SiC in No. 156 ((11-20)-plane biaxial strain: +3%) was studied in PBEsol, where its strain energy equals 30.79 meV/atom and its avg. in-plane stress (+ = tension) equals 15.20 GPa.